At the r2SCAN with the coupling to phonons level, intermetallic ZrCu2Cd [Fm-3m] shows a r2SCAN Sommerfeld coefficient of 3.91 mJ/(mol K²).